Computed values

Y3Au2Ga [P4/mmm], neutral Ga-on-Au antisite, 24-atom cell, from the pure elements by HSE06 (remark: doubtful: it includes the strain energy of another functional's geometry) → defect formation energy 0.5 eV
ordered CdSi₀.₇₅Ge₀.₂₅PAs [P1] by HSE06 → mean distance from Ge to its 4 nearest neighbours 2.380 Å
La3Te2S [P-3m1], neutral La vacancy (next to 6 Te), 24-atom cell by HSE06 → density of states within about 0.4 eV of the Fermi level 0.399 states/eV per atom
LaInOSe2 [P4/nmm], (100) surface, 4.1 Å film by PBEsol → ionization energy 5.2 eV
HfSb2 [I4/mcm], Ta substituting for Hf, 1 in 8 by HSE12s → density of states within about 0.4 eV of the Fermi level 0.296 states/eV per atom
Ba₂Cu₂O₃, (100) film, about 13 Å thick (on the ordered crystal's own axes), with Ca for the outermost Ba by HSE06 → calculated band gap 3.0 eV
BiTeSe₄ [P2/m], sheet, 1 layer by r2SCAN (remark: doubtful: it includes the strain energy of another functional's geometry) → energy of formation 0.0 eV/atom
SnSO [Imma] by PBEsol → bulk modulus 63 GPa
InSbO₃ [R3m], (112̄0) slab, 8.9 Å film by PBEsol → electron affinity 4.1 eV
TiMo₂SiC₄ [P3m1] by PBEsol → density of states within about 0.2 eV of the Fermi level 0.260 states/eV per atom, shear modulus (Hill average) 56.05 GPa, Young's modulus (Hill average) 154.4 GPa, elastic constant C11 300.6 GPa, elastic constant C12 189.3 GPa, elastic constant C13 175.4 GPa
TiRh₂Al₈ [Immm], neutral Rh monovacancy, 33-atom cell by r2SCAN → mean outward shift of the defect site's first shell of neighbours 0.007 Å, largest shift of a host atom 0.119 Å
BaMn2PAs [I4mm], Ge substituting for As, 1 in 5 by PBEsol+DMFT → largest lasting moment of a d shell in the paramagnet 2.615 μB, largest instantaneous moment of a d shell 3.046 μB
In₃GaAl₂N₆ [R3], substitutional B on the Ga site, 1 in 4 by PBEsol → calculated widest gap near the Fermi level 0.770 eV, calculated gap between filled and empty levels 0.770 eV
delafossite AgInO₂ [R3̄m] by PBEsol → shear modulus (Hill average) 31.71 GPa, Young's modulus (Hill average) 87.67 GPa, elastic constant C11 171.4 GPa, elastic constant C12 73.23 GPa, elastic constant C13 90.41 GPa, elastic constant C33 317.5 GPa
Gd2Si2O7 [P21/c], neutral O vacancy (site 4 of 4), 44-atom cell by DSH → calculated widest gap near the Fermi level 5.322 eV, calculated gap between filled and empty levels 5.322 eV, net spin moment of the cell 56 μB, largest spin moment on one atom 6.979 μB
Ba₂CaBiO₆ [R3̄], (112̄0) slab, 12.3 Å film by PBEsol → calculated band gap 0.0 eV
Ag4CdGe2S7 [Cc], Pd substituting for Ag (site 4 of 4), 1 in 8 by HSE06 (remark: doubtful: it includes the strain energy of another functional's geometry) → substitution energy 0.5 eV
Sr₂Ag₂In, (101) film, about 9 Å thick (on the ordered crystal's own axes), with Na for the outermost Sr by PBEsol → work function 2.9 eV
ZrPtSSe₃ [Cm], sheet, 2 layers by r2SCAN+D3(BJ) (remark: doubtful) → ionization energy 5.4 eV
PbFe₂HfO₆ [Amm2], neutral O monovacancy (next to 2 Fe and 1 Hf), 30-atom cell by PBEsol+DMFT (remark: not the ground state) → largest lasting moment of a d shell in the paramagnet 4.697 μB, largest instantaneous moment of a d shell 4.726 μB
Co₃PdNi₂ [P4/mmm], (110) slab, 7.1 Å film by HISS (remark: doubtful: it includes the strain energy of another functional's geometry) → surface energy 0.8 J/m2
AsOF [Cc], substitutional Si on the As site, 1 in 12 by HLE17 (remark: doubtful: differences from other cells or methods may come from unequal k-meshes, smearings or other settings) → largest spin moment on one atom 0.380 μB
La2Pd2PAsO2 [P4mm] by PBEsol+DMFT → largest lasting moment of a d shell in the paramagnet 0.031 μB, largest instantaneous moment of a d shell 0.805 μB
YbCu2 [P63/mmc], Au substituting for Cu (site 2 of 2), 4.17% Au by r2SCAN (remark: doubtful: the average over energy may be far from the value at the Fermi level itself, and can even change the other way) → density of states within about 0.4 eV of the Fermi level 2.789 states/eV per atom